Computed values

Calculations on α-quartz BeF2 (P3121) with r2SCAN yield an electron effective mass m* of 0.63 m_e.
Calculations on Al2B3N4P (#44) (applied [001]–[100] shear of +2.25%) with PBE yield an electron effective mass m* of 0.52 m_e.